CuHf5Mn4 (P4/mmm, no. 123)
functional: PBEsol
density of states within about 0.2 eV of the Fermi level: 1.069 states/eV per atom
spin polarisation near the Fermi level: -34.76 %
largest spin moment on one atom: 0.902 μB

CaPPd2Si (I4mm, no. 107), uniaxially strained by +0.5% along [100]
functional: PBEsol
density of states within about 0.2 eV of the Fermi level: 0.447 states/eV per atom
energy relative to the unstrained cell: 0.169 meV/atom
uniaxial stress, positive in tension: 0.665 GPa

CsCl-type HfRu, uniaxially strained by +3% along [111]
functional: PBEsol
density of states within about 0.2 eV of the Fermi level: 0.235 states/eV per atom
mean Fermi velocity: 6.940 10⁵ m/s
energy relative to the unstrained cell: 9.514 meV/atom
uniaxial stress, positive in tension: 6.074 GPa

SnCd4Se4Te (R3m), +2.4% biaxial strain in the (0001) plane
functional: r2SCAN
density of states within about 0.2 eV of the Fermi level: 0.126 states/eV per atom
energy relative to the unstrained cell: 8.055 meV/atom
mean in-plane stress, positive in tension: 2.266 GPa

Ge2InTe3 (Immm, no. 71)
functional: rMS-RPBEl
density of states within about 0.2 eV of the Fermi level: 0.344 states/eV per atom

Al5Pd2Pt (I4/mmm, no. 139), lattice parameters set to Al5PtNi2 values
functional: r2SCAN
density of states within about 0.2 eV of the Fermi level: 0.188 states/eV per atom
shear modulus (Hill average): 93.83 GPa
Young's modulus (Hill average): 248.3 GPa
elastic constant C11: 337.6 GPa
elastic constant C12: 177.2 GPa
elastic constant C13: 197.0 GPa

Co2Mo3Rh2Ta (Fmm2, no. 42)
functional: optB88-vdW
density of states within about 0.2 eV of the Fermi level: 0.787 states/eV per atom

La6FeBi2 (P-62m)
functional: optB86b-vdW+U+SOC
density of states within about 0.2 eV of the Fermi level: 1.455 states/eV per atom
largest spin moment on one atom: 0.607 μB
largest orbital moment on one atom, in size: 0.040 μB

AuCNb2 (P63/mmc, no. 194)
functional: LDA
density of states within about 0.2 eV of the Fermi level: 0.538 states/eV per atom

Ag2BaPbZn (Imm2, no. 44)
functional: mBEEF
density of states within about 0.2 eV of the Fermi level: 0.351 states/eV per atom

Lu2NiIrAl4 (Amm2)
functional: r2SCAN
density of states within about 0.2 eV of the Fermi level: 0.475 states/eV per atom

A15 GeMo3
functional: LDA
density of states within about 0.2 eV of the Fermi level: 0.514 states/eV per atom

Ir8Si (I4/mmm, no. 139), lattice parameters set to Ni8Si values
functional: PBEsol
density of states within about 0.2 eV of the Fermi level: 0.727 states/eV per atom
shear modulus (Hill average): 425.4 GPa
Young's modulus (Hill average): 1145 GPa
elastic constant C11: 1967 GPa
elastic constant C12: 712.5 GPa
elastic constant C13: 1039 GPa

CoY3Zn2 (P4/mmm, no. 123), P = 3 GPa
functional: r2SCAN
remark: doubtful: the average over energy may be far from the value at the Fermi level itself, and can even change the other way
density of states within about 0.2 eV of the Fermi level: 0.630 states/eV per atom

Al3Co2Ti3 (Pmmm, no. 47), lattice parameters set to Co2Cu3Al3 values
functional: HSE06
density of states within about 0.2 eV of the Fermi level: 0.340 states/eV per atom

Pt5Ru3 (Cmmm, no. 65)
functional: SCAN
density of states within about 0.2 eV of the Fermi level: 1.260 states/eV per atom

Al4Mn (I4/m, no. 87)
functional: PBEsol+SOC
density of states within about 0.2 eV of the Fermi level: 0.516 states/eV per atom
largest spin moment on one atom: 1.436 μB
largest orbital moment on one atom, in size: 0.017 μB

Ge4MoZr (F222, no. 22)
functional: PBEsol
density of states within about 0.2 eV of the Fermi level: 0.446 states/eV per atom

CoCu4Ti3 (P4mm, no. 99), lattice parameters set to CoNi3Cu4 values
functional: PBEsol
density of states within about 0.2 eV of the Fermi level: 0.961 states/eV per atom

CoMoTi (Imm2, no. 44)
functional: vdW-DF-cx
density of states within about 0.2 eV of the Fermi level: 1.101 states/eV per atom
mean Fermi velocity: 2.414 10⁵ m/s

Mg3Y3AgCuZn (P-6)
functional: AM05
density of states within about 0.2 eV of the Fermi level: 0.885 states/eV per atom

Cu4ZnGa3 (R-3m)
functional: HSE03
density of states within about 0.2 eV of the Fermi level: 0.245 states/eV per atom

NiSi (Pmmn, no. 59), under +1.8% shear between [010] and [100]
functional: PBEsol
density of states within about 0.2 eV of the Fermi level: 0.279 states/eV per atom
mean Fermi velocity: 5.825 10⁵ m/s
energy relative to the unstrained cell: 1.490 meV/atom
shear stress: 2.342 GPa

S3Se2TeTi3 (P3m1, no. 156)
functional: HSE06+D3(BJ)
density of states within about 0.2 eV of the Fermi level: 0.167 states/eV per atom